First-principles data

We ran scalar-relativistic PBE0 on an isolated system of one neutral boron atom and one neutral rhenium atom (state: lowest found, energy reference: free atoms) (remark: not checked against measurements; lacks spin-orbit coupling, which matters here) and found that its two-body interaction energy at 0.7 Å separation is 189.0 eV, its two-body interaction energy at 0.8 Å separation is 111.1 eV, its two-body interaction energy at 0.9 Å separation is 66.19 eV, its two-body interaction energy at 1 Å separation is 39.32 eV, its two-body interaction energy at 1.1 Å separation is 22.43 eV and its two-body interaction energy at 1.2 Å separation is 11.83 eV. We ran scalar-relativistic MP2 on an isolated system of one neutral sodium atom and one neutral potassium atom (state: lowest found, energy reference: free atoms) (remark: not checked against measurements) and found that its two-body interaction energy at 0.4 Å separation is 1007.8 eV, its two-body interaction energy at 0.45 Å separation is 752.4 eV, its two-body interaction energy at 0.5 Å separation is 555.3 eV, its two-body interaction energy at 0.6 Å separation is 314.0 eV, its two-body interaction energy at 0.7 Å separation is 190.6 eV and its two-body interaction energy at 0.8 Å separation is 124.0 eV. When an isolated system of one neutral scandium atom and one neutral thallium atom (state: lowest found, energy reference: free atoms) is calculated with scalar-relativistic LDA (remark: not checked against measurements), the two-body interaction energy at 0.3 Å separation is 9590.6 eV, the two-body interaction energy at 0.35 Å separation is 6435.2 eV, the two-body interaction energy at 0.4 Å separation is 4424.7 eV, the two-body interaction energy at 0.45 Å separation is 3126.3 eV, the two-body interaction energy at 0.5 Å separation is 2274.9 eV and the two-body interaction energy at 0.6 Å separation is 1280.8 eV. When an isolated pair of neutral Se and Kr atoms (lowest electronic state found, relative to the separate atoms) is calculated with scalar-relativistic LDA (remark: not checked against measurements), the two-body interaction energy at 0.7 Å separation is 612.2 eV, the two-body interaction energy at 0.8 Å separation is 367.5 eV, the two-body interaction energy at 0.9 Å separation is 233.9 eV, the two-body interaction energy at 1 Å separation is 154.1 eV, the two-body interaction energy at 1.1 Å separation is 102.8 eV and the two-body interaction energy at 1.2 Å separation is 68.50 eV. We ran scalar-relativistic r2SCAN on an isolated pair of neutral Mo and Hf atoms (lowest electronic state found, relative to the separate atoms) (remark: not checked against measurements; lacks spin-orbit coupling, which matters here) and found that its two-body interaction energy at 1.8 Å separation is 0.183 eV, its two-body interaction energy at 2 Å separation is -2.086 eV and its two-body interaction energy at 2.2 Å separation is -2.392 eV. When an isolated neutral Co–Co atom pair (state: lowest found, energy reference: free atoms) is calculated with scalar-relativistic CCSD(T) (remark: not checked against measurements), the two-body interaction energy at 2 Å separation is -0.560 eV. When an isolated system of one neutral yttrium atom and one neutral rhenium atom (state: lowest found, energy reference: free atoms) is calculated with scalar-relativistic r2SCAN (remark: not checked against measurements; lacks spin-orbit coupling, which matters here), the two-body interaction energy at 1.1 Å separation is 135.6 eV, the two-body interaction energy at 1.2 Å separation is 82.97 eV, the two-body interaction energy at 1.3 Å separation is 50.24 eV, the two-body interaction energy at 1.4 Å separation is 29.66 eV, the two-body interaction energy at 1.5 Å separation is 16.79 eV and the two-body interaction energy at 1.6 Å separation is 8.942 eV. We ran scalar-relativistic Hartree-Fock on an isolated neutral Fe–Fe atom pair (state: lowest found, energy reference: free atoms) (remark: not checked against measurements) and found that its two-body interaction energy at 2 Å separation is 2.909 eV. When an isolated system of one neutral iron atom and one neutral platinum atom (state: lowest found, energy reference: free atoms) is calculated with scalar-relativistic PBE0 (remark: not checked against measurements; lacks spin-orbit coupling, which matters here), the two-body interaction energy at 1 Å separation is 145.0 eV, the two-body interaction energy at 1.1 Å separation is 87.97 eV, the two-body interaction energy at 1.2 Å separation is 53.77 eV, the two-body interaction energy at 1.3 Å separation is 32.92 eV, the two-body interaction energy at 1.4 Å separation is 19.80 eV and the two-body interaction energy at 1.5 Å separation is 11.10 eV. We ran scalar-relativistic MP2 on an isolated system of one neutral niobium atom and one neutral antimony atom (state: lowest found, energy reference: free atoms) (remark: not checked against measurements) and found that its two-body interaction energy at 0.4 Å separation is 5677.0 eV, its two-body interaction energy at 0.45 Å separation is 4060.9 eV, its two-body interaction energy at 0.5 Å separation is 3013.7 eV, its two-body interaction energy at 0.6 Å separation is 1738.3 eV, its two-body interaction energy at 0.7 Å separation is 1017.3 eV and its two-body interaction energy at 0.8 Å separation is 603.4 eV. When an isolated system of one neutral calcium atom and one neutral cadmium atom (state: lowest found, energy reference: free atoms) is calculated with scalar-relativistic Hartree-Fock (remark: not checked against measurements), the two-body interaction energy at 3.25 Å separation is 0.341 eV. When an isolated pair of neutral F and Zn atoms (lowest electronic state found, relative to the separate atoms) is calculated with scalar-relativistic CCSD(T) (remark: not checked against measurements), the two-body interaction energy at 1 Å separation is 35.73 eV, the two-body interaction energy at 1.1 Å separation is 19.28 eV, the two-body interaction energy at 1.2 Å separation is 9.388 eV, the two-body interaction energy at 1.3 Å separation is 3.575 eV, the two-body interaction energy at 1.4 Å separation is 0.253 eV and the two-body interaction energy at 1.5 Å separation is -1.563 eV. We ran scalar-relativistic ωB97M-V on an isolated system of one neutral phosphorus atom and one neutral thallium atom (state: lowest found, energy reference: free atoms) (remark: not checked against measurements; lacks spin-orbit coupling, which matters here) and found that its two-body interaction energy at 1.6 Å separation is 9.436 eV, its two-body interaction energy at 1.8 Å separation is 2.956 eV, its two-body interaction energy at 2 Å separation is 0.307 eV, its two-body interaction energy at 2.2 Å separation is -1.048 eV and its two-body interaction energy at 2.4 Å separation is -1.507 eV. We ran scalar-relativistic ωB97M-V on an isolated system of one neutral tin atom and one neutral lead atom (state: lowest found, energy reference: free atoms) (remark: not checked against measurements) and found that its two-body interaction energy at 0.9 Å separation is 562.1 eV, its two-body interaction energy at 1 Å separation is 357.7 eV and its two-body interaction energy at 1.1 Å separation is 227.9 eV. We ran scalar-relativistic ωB97M-V on an isolated pair of neutral Sr and Nb atoms (lowest electronic state found, relative to the separate atoms) (remark: not checked against measurements) and found that its two-body interaction energy at 0.3 Å separation is 9646.1 eV, its two-body interaction energy at 0.35 Å separation is 6453.1 eV, its two-body interaction energy at 0.4 Å separation is 4548.9 eV, its two-body interaction energy at 0.45 Å separation is 3292.6 eV, its two-body interaction energy at 0.5 Å separation is 2349.9 eV and its two-body interaction energy at 0.6 Å separation is 1286.4 eV. We ran scalar-relativistic PBE0 on an isolated pair of neutral K and Ba atoms (lowest electronic state found, relative to the separate atoms) (remark: not checked against measurements) and found that its two-body interaction energy at 0.6 Å separation is 1029.7 eV, its two-body interaction energy at 0.7 Å separation is 624.0 eV, its two-body interaction energy at 0.8 Å separation is 404.7 eV, its two-body interaction energy at 0.9 Å separation is 275.4 eV, its two-body interaction energy at 1 Å separation is 191.7 eV and its two-body interaction energy at 1.1 Å separation is 133.1 eV. When an isolated pair of neutral Cr and Te atoms (lowest electronic state found, relative to the separate atoms) is calculated with scalar-relativistic r2SCAN (remark: not checked against measurements), the two-body interaction energy at 0.3 Å separation is 7963.7 eV, the two-body interaction energy at 0.35 Å separation is 5378.4 eV, the two-body interaction energy at 0.4 Å separation is 3778.9 eV, the two-body interaction energy at 0.45 Å separation is 2738.5 eV, the two-body interaction energy at 0.5 Å separation is 2008.1 eV and the two-body interaction energy at 0.6 Å separation is 1087.1 eV. We ran scalar-relativistic Hartree-Fock on an isolated system of one neutral argon atom and one neutral antimony atom (state: lowest found, energy reference: free atoms) (remark: not checked against measurements) and found that its two-body interaction energy at 3.25 Å separation is 0.302 eV, its two-body interaction energy at 3.5 Å separation is 0.155 eV and its two-body interaction energy at 3.75 Å separation is 0.078 eV. We ran scalar-relativistic LDA on an isolated neutral S–S atom pair (state: lowest found, energy reference: free atoms) (remark: not checked against measurements) and found that its two-body interaction energy at 1.6 Å separation is -3.655 eV and its two-body interaction energy at 1.8 Å separation is -5.700 eV. When an isolated system of one neutral helium atom and one neutral lanthanum atom (state: lowest found, energy reference: free atoms) is calculated with scalar-relativistic ωB97M-V (remark: not checked against measurements), the two-body interaction energy at 0.8 Å separation is 65.60 eV, the two-body interaction energy at 0.9 Å separation is 43.08 eV, the two-body interaction energy at 1 Å separation is 29.23 eV, the two-body interaction energy at 1.1 Å separation is 20.31 eV, the two-body interaction energy at 1.2 Å separation is 14.30 eV and the two-body interaction energy at 1.3 Å separation is 10.08 eV. When an isolated pair of neutral F and Ni atoms (lowest electronic state found, relative to the separate atoms) is calculated with scalar-relativistic ωB97M-V (remark: not checked against measurements), the two-body interaction energy at 0.125 Å separation is 12020.1 eV, the two-body interaction energy at 0.15 Å separation is 8659.5 eV, the two-body interaction energy at 0.2 Å separation is 4904.4 eV, the two-body interaction energy at 0.25 Å separation is 3056.7 eV, the two-body interaction energy at 0.3 Å separation is 2052.1 eV and the two-body interaction energy at 0.35 Å separation is 1418.8 eV. We ran scalar-relativistic PBE0 on an isolated system of one neutral helium atom and one neutral beryllium atom (state: lowest found, energy reference: free atoms) (remark: not checked against measurements) and found that its two-body interaction energy at 0.25 Å separation is 181.4 eV, its two-body interaction energy at 0.3 Å separation is 131.6 eV, its two-body interaction energy at 0.35 Å separation is 97.52 eV, its two-body interaction energy at 0.4 Å separation is 73.16 eV, its two-body interaction energy at 0.45 Å separation is 55.33 eV and its two-body interaction energy at 0.5 Å separation is 42.12 eV. We ran scalar-relativistic CCSD(T) on an isolated system of one neutral oxygen atom and one neutral rhodium atom (state: lowest found, energy reference: free atoms) (remark: not checked against measurements) and found that its two-body interaction energy at 0.7 Å separation is 210.7 eV, its two-body interaction energy at 0.8 Å separation is 116.5 eV, its two-body interaction energy at 0.9 Å separation is 65.76 eV, its two-body interaction energy at 1 Å separation is 36.94 eV, its two-body interaction energy at 1.1 Å separation is 19.72 eV and its two-body interaction energy at 1.2 Å separation is 9.226 eV. When an isolated neutral Ni–Ni atom pair (state: lowest found, energy reference: free atoms) is calculated with scalar-relativistic MP2 (remark: not checked against measurements; far from CCSD(T), as second order isn't enough), the two-body interaction energy at 1.3 Å separation is 12.46 eV, the two-body interaction energy at 1.4 Å separation is 5.461 eV, the two-body interaction energy at 1.5 Å separation is 1.539 eV and the two-body interaction energy at 2 Å separation is -3.316 eV.